## BiGaAlAs3 (space group C222_1, no. 20)
DFT (r2SCAN) results
N(E) within ~0.4 eV of EF: 0.158 states/eV per atom

## Sc6OsRu3Au2 (space group I4mm, no. 107)
DFT (r2SCAN) results
N(E) within ~0.4 eV of EF: 0.397 states/eV per atom
maximum zone-centre phonon frequency ω_max of the modelled cell: 321.4 cm⁻¹
mixing energy relative to Sc3Ru2Au and Sc3Os2Au in the P4/mmm structure: -1.523 meV/atom

## TiW2N3 (space group R32, no. 155)
HSE03+SOC results
N(E) within ~0.4 eV of EF: 0.278 states/eV per atom

## SrRu2GeAs (space group I4mm, no. 107)
hybrid DFT (HSE06) results
N(E) within ~0.4 eV of EF: 0.341 states/eV per atom
maximum zone-centre phonon frequency ω_max of the modelled cell: 287.5 cm⁻¹

## CaCuSb (space group P4/nmm)
DFT (PBEsol) results
N(E) within ~0.4 eV of EF: 0.174 states/eV per atom
maximum zone-centre phonon frequency ω_max of the modelled cell: 206.0 cm⁻¹

## Ba2Ag6SnPb (space group Amm2, no. 38)
DFT (r2SCAN) results
N(E) within ~0.4 eV of EF: 0.417 states/eV per atom
maximum zone-centre phonon frequency ω_max of the modelled cell: 165.8 cm⁻¹

## BaGa3Si (space group I4mm, no. 107)
DFT (PBEsol) results
N(E) within ~0.4 eV of EF: 0.267 states/eV per atom
polycrystalline shear modulus in the Voigt-Reuss-Hill approximation: 41.59 GPa
Young's modulus (Voigt–Reuss–Hill average): 101.3 GPa
stiffness matrix element C11: 101.1 GPa
stiffness matrix element C12: 43.21 GPa
stiffness matrix element C13: 35.68 GPa

## Sc8LiMg3 (space group Cm, no. 8)
DFT-LDA results
N(E) within ~0.4 eV of EF: 1.345 states/eV per atom

## CaInPd2 (space group P4/mmm, no. 123)
mBEEF results
N(E) within ~0.4 eV of EF: 0.337 states/eV per atom
mixing energy relative to CaPd and InPd in the Pm-3m structure: -42.86 meV/atom

## K2SrLa3Ca6 (space group I4mm)
optB86b-vdW results
N(E) within ~0.4 eV of EF: 1.423 states/eV per atom

## BaSrAu (space group P2/m, no. 10)
MS0 results
N(E) within ~0.4 eV of EF: 0.803 states/eV per atom

## Ru4Ni2AlIn5 (space group I4/mmm, no. 139)
DFT (r2SCAN) results
N(E) within ~0.4 eV of EF: 0.682 states/eV per atom

## Fe2Ta2Te5Se (space group Pm, no. 6)
rVV10 results
N(E) within ~0.4 eV of EF: 0.635 states/eV per atom
spin polarisation near the Fermi level: -8.57 %
polycrystalline shear modulus in the Voigt-Reuss-Hill approximation: 20.44 GPa
Young's modulus (Voigt–Reuss–Hill average): 51.13 GPa
maximum zone-centre phonon frequency ω_max of the modelled cell: 261.6 cm⁻¹
largest local magnetic moment (spin contribution): 2.149 μB

## Y10PN (space group P2/m, no. 10)
vdW-DF3-opt2 results
N(E) within ~0.4 eV of EF: 1.204 states/eV per atom

## Ca6Mg3CdAl2 (space group I4mm, no. 107)
r2SCAN+SOC results
N(E) within ~0.4 eV of EF: 0.614 states/eV per atom
mixing energy relative to Ca3Mg2Al and Ca3Cd2Al in the P4/mmm structure: 1.718 meV/atom

## SrCu2O3 (space group Pmmn, no. 59), under uniaxial strain of -1.5% in the [001] direction, other dimensions fixed
optB86b-vdW results
N(E) within ~0.4 eV of EF: 0.302 states/eV per atom

## rutile VO2 (space group P42/mnm)
DFT-LDA results
N(E) within ~0.4 eV of EF: 0.604 states/eV per atom
spin polarisation near the Fermi level: 61.44 %
largest local magnetic moment (spin contribution): 0.961 μB

## BaLaAu2Sn2 (space group C2/m, no. 12)
DFT (r2SCAN) results
remark: doubtful: it relaxed to a cell whose proportions differ from the given one's by over 8%
N(E) within ~0.4 eV of EF: 0.624 states/eV per atom

## BaMgCu (space group P4/nmm, no. 129)
r2SCAN+SOC results
N(E) within ~0.4 eV of EF: 0.707 states/eV per atom

## PtPbSe (space group Pca2_1, no. 29), with the lattice vectors of PtSnSe
HLE17 results
N(E) within ~0.4 eV of EF: 0.254 states/eV per atom

## ordered V3Sn0.5Ge0.5 (space group Pm-3, no. 200)
DFT-LDA results
N(E) within ~0.4 eV of EF: 1.343 states/eV per atom

## SrMgPdSi2 (space group F222, no. 22)
DFT (r2SCAN) results
N(E) within ~0.4 eV of EF: 0.331 states/eV per atom

## Nb10SnPb (space group C2/m), -2.25% uniaxial strain along [100], other dimensions held
HSEsol results
N(E) within ~0.4 eV of EF: 0.613 states/eV per atom
strain-induced change in total energy: 7.202 meV/atom
uniaxial stress (+ tensile, − compressive): -5.803 GPa

## RuPd2PtGe2 (space group P-4m2, no. 115)
DFT (r2SCAN) results
N(E) within ~0.4 eV of EF: 0.666 states/eV per atom
maximum zone-centre phonon frequency ω_max of the modelled cell: 293.3 cm⁻¹